DFT results

AM05 predicts that H2InFeO4 in Pm, no. 6 (remark: not the ground state) has a maximum local spin moment of 3.743 μB. r²SCAN gives Ni2MnGa in Fm-3m, no. 225 a maximum local spin moment of 3.654 μB. Experiment gives it an ordered moment of 2.27 μB (for Mn, 230 K, Mn on Mn site). r²SCAN predicts that cubic SrVO3 (+1% biaxial strain parallel to (111)) has a maximum local spin moment of 1.008 μB. GGA-PBE gives Co4Hf4Si7 in I4/mmm, no. 139 a maximum local spin moment of 0.000 μB. GGA-PBE predicts that CdFeTe2 in P-4m2 (+3% biaxial strain in the (001) plane) has a maximum local spin moment of 3.051 μB, a strain-induced change in total energy of 6.575 meV per atom and a half-trace of the in-plane stress tensor (compression negative) of 1.174 GPa. LDA gives InVP2Cl2 in Pm, no. 6 a maximum local spin moment of 2.095 μB. PBE+U predicts that Mn2OF3 in Imma has a maximum local spin moment of 4.590 μB. PBE+U gives an ultrathin sheet of CrPS4 a maximum local spin moment of 2.859 μB. r²SCAN predicts that MnZrO3 in R3c, no. 161 (-3% equibiaxial strain in (0001), other strain components zero) has a maximum local spin moment of 4.407 μB. r²SCAN predicts that LiMgVO4 in Cmcm, no. 63 has a maximum local spin moment of 0.000 μB. PBE+U predicts that Ag2CoCrO4 in C2/m has a maximum local spin moment of 2.940 μB. GGA-PBEsol predicts that Mn2OSe in P-4m2 has a maximum local spin moment of 3.709 μB. PBE+U gives Na2Mn3RuO8 in P63mc, no. 186 a maximum local spin moment of 4.050 μB. PBE+U predicts that Tl2FeO2 in Ibam, no. 72 has a maximum local spin moment of 3.710 μB. PBE0 predicts that MnNiF4 in Cmmm, no. 65 has a maximum local spin moment of 4.622 μB. GGA-PBEsol gives Li7Mn4IrO12 in C2, no. 5 a maximum local spin moment of 3.068 μB. PBE+U gives CaCr3Ni4O12 in Im-3 a maximum local spin moment of 2.920 μB. PBE+U gives K2Co2Ge2O7 in Ama2, no. 40 a maximum local spin moment of 2.680 μB. PBE+U predicts that PbFe4O7 in C2/c has a maximum local spin moment of 4.170 μB. PBE+U predicts that LaMn2F11 in I4/mcm has a maximum local spin moment of 2.960 μB. r²SCAN gives GdTaP2Cl2 in R-3m, no. 166 a maximum local spin moment of 6.982 μB. GGA-PBEsol predicts that SrCaPbFeO6 in F-43m, no. 216 has a maximum local spin moment of 2.752 μB. GGA-PBE predicts that HfTi2VO8 in Cm, no. 8 has a maximum local spin moment of 1.044 μB. PBE+U gives KNiBO3 in P212121, no. 19 a maximum local spin moment of 1.770 μB.